Simulation summary

Al3InP3As (Pmm2), +1.5% biaxial strain in the (001) plane by r²SCAN+D3(BJ) => mean atomic volume 22.3 Å³ per atom
Ag4Si (I-42m) by PET-OMat-S (machine-learned potential) => lowest zone-center optical phonon frequency (negative if imaginary) 47.39 1/cm
Cd2Na2F4BrCl (I4mm) by r2SCAN (remark: without LO-TO splitting) => top zone-centre optical mode 461 1/cm
aluminum phosphide (P4_2/mnm), -1.5% biaxial strain in the (100) plane by SG4 => mean atomic volume 21.0 Å³ per atom
CaSr3K2Rb2As4 (Fmm2) by r2SCAN => theoretical Eg^dir 1.457 eV
TaTiMo2 (Cmmm), on the lattice of TaWMo2 by r2SCAN => EPC constant λ 0.888, mean free path le of conduction electrons at room temperature 3.752 nm
InNi (P6/mmm), on the lattice of CuIn by PBEsol => average DOS within approximately ±0.2 eV of the Fermi level 0.550 states/eV per atom, maximum spin magnetic moment on a single atom 0.000 μ_B, polarization-averaged intraband plasma energy 4.808 eV, Drude plasma frequency for light polarized in the basal plane 2.748 eV, ħω_p,c 7.365 eV, ρ × λ (directional average) 13.93 10⁻¹⁶ Ω m²
CaMg2Cd3 (P4/mmm) by optPBE-vdW => mean atomic volume 23.7 Å³ per atom